Formula & Space group & Theory & Result \\
\hline
orthorhombic MnPt5 & Cmmm & MACE-MPA-0 (machine-learned potential) & isotropic shear modulus μ (Hill approximation) 76.76 GPa; Hill Young's modulus EH 207.5 GPa; Poisson's ratio (Hill) 0.352; longitudinal wave velocity of the polycrystalline aggregate 4.250 km s⁻¹; aggregate shear-wave velocity VS 2.033 km s⁻¹; Debye temperature derived from elastic moduli 273.8 K \\
hexagonal LaAgSb & P63/mmc & PET-OMat-S (machine-learned potential) & isotropic shear modulus μ (Hill approximation) 28.26 GPa; Hill Young's modulus EH 71.86 GPa; C11 101.6 GPa; C12 48.68 GPa; C13 36.93 GPa; C33 54.22 GPa \\
tetragonal Nb5Cd2 & I4/mmm & PET-OMat-S (machine-learned potential) & isotropic shear modulus μ (Hill approximation) 28.27 GPa; Hill Young's modulus EH 77.84 GPa; C11 167.3 GPa; C12 88.05 GPa; C13 86.32 GPa; C33 113.9 GPa \\
rhombohedral ordered Ge1.5Si1.5N4 & R3 & PET-MAD-S 1.6+D3(BJ) (machine-learned potential) & isotropic shear modulus μ (Hill approximation) 133.4 GPa; Hill Young's modulus EH 339.2 GPa; C11 463.1 GPa; C12 156.1 GPa; C13 118.8 GPa; C33 510.1 GPa \\